* amorphous Ga-Zn-O with Ga:Zn = 1:2, Ga atom (bonded to 4 O; 3.70 Å from the defect) at an O vacancy with one H 2.4 Å away (charge -1; as H on metal; the missing O was bonded to 1 Ga and 3 Zn; the metals nearest to the vacant site are Zn at 1.6 Å, Ga at 1.8 Å, Zn at 2.0 Å, Zn at 2.5 Å and Zn at 3.5 Å): HSE06 on r2SCAN geometries (remark: such values missed their lab check; a learned potential made the glass; metals trap two of the electrons, and in HSE06 such forms are almost never as stable as charge +1) quadrupole coupling C_Q of ⁷¹Ga -21.2 MHz
* wurtzite AlN (P63mc), interstitial P, charge +5, no free-carrier scattering, 1e20 defects/cm³, 300 K, relaxation-time approximation: r2SCAN + T-matrix and Boltzmann transport (remark: this method missed its lab check on dopants that give free carriers; the defect's scattering is probably a little low; its structure depends on the supercell's size) phonon frequency (below which 50% of the heat is carried) 2.8 THz, phonon mean free path (below which 50% of the heat is carried) 990 nm